Simulation summary

r2SCAN + SOC gives strontium nitride hydride (#166) a spin-splitting energy ΔE (VB) of 0.00 meV, a VB spin-splitting coefficient α of 0.00 eV Å, a spin-splitting energy ΔE (CB) of 0.00 meV and a spin-splitting strength α in the conduction band of 0.00 eV Å.

r2SCAN + SOC gives NaLi3(NO3)4 (#155) a spin-splitting energy ΔE (VB) of 0.00 meV and a spin-splitting energy ΔE (CB) of 0.00 meV.

r2SCAN + SOC predicts that zinc diselenite (#60) has a spin-splitting energy ΔE (VB) of 0.00 meV, a VB spin-splitting coefficient α of 0.00 eV Å, a spin-splitting energy ΔE (CB) of 0.00 meV and a spin-splitting strength α in the conduction band of 0.00 eV Å.

r2SCAN + SOC gives acetamide (C2H5NO) (#161) a spin-splitting energy ΔE (VB) of 0.00 meV and a spin-splitting energy ΔE (CB) of 0.00 meV.